Simulation summary

MS1 gives cubic TiRu2 in Fd-3m, no. 227 (same cell size and shape as TiCo2) a density of states within about 0.2 eV of the Fermi energy of 0.909 states/eV per atom. DFT-r2SCAN gives tetragonal TaNbWMo in I4/mmm, no. 139 (-1% isotropic strain within the (001) plane) a strain perpendicular to the (001) plane of 0.926 %. DFT-HSE06 gives rhombohedral ZrCoSi2 in R-3m, no. 166 an average volume per atom of 14.3 Å^3/atom. DFT (LDA) predicts that cubic Nb6SnIr in Pm-3, no. 200 has a theoretical Eg of 0.00 eV. DFT-PBEsol gives Nb3S3SeTe2 in Cm (remark: doubtful: it includes the strain energy of another functional's geometry) a formation energy from the elements of -0.88 eV atom⁻¹. mTASK predicts that trigonal B6P2AsSb3 in P3m1, no. 156 has a theoretical Eg of 0.46 eV. DFT-PBEsol predicts that monoclinic CaZn3Te4 in Pm, no. 6 (remark: without LO-TO splitting) has a highest Γ-point phonon frequency of 225 cm⁻¹. DFT-HSE06 gives tetragonal Cs2IrClBr5 in I4mm, no. 107 a formation energy from the elements of -1.21 eV atom⁻¹. DFT-r2SCAN predicts that orthorhombic MoGe in Cmcm, no. 63 (same cell size and shape as MoSi) has a density of states within about 0.2 eV of the Fermi energy of 0.553 states/eV per atom, an average vF of 3.697 10⁵ m/s, a direction-averaged Drude plasma frequency of 4.212 eV and a direction-averaged ρλ of 12.84 10⁻¹⁶ Ω m². DFT-HSE06 predicts that rhombohedral La2OSeF2 in R-3m, no. 166 has an average volume per atom of 18.4 Å^3/atom. DFT-r2SCAN gives MgSeO4 in I-4 (+0.75% biaxial strain in the (001) plane) a lowest zone-centre optic mode frequency (negative when imaginary) of 99.61 cm⁻¹, a one-third of the trace of the high-frequency dielectric tensor of 2.104, a static refractive index n(0) averaged over directions of 1.451 and a ne − no of 0.002. DFT-r2SCAN predicts that trigonal Nb3V3C2N4 in P3m1, no. 156 has a formation energy from the elements of -0.96 eV atom⁻¹.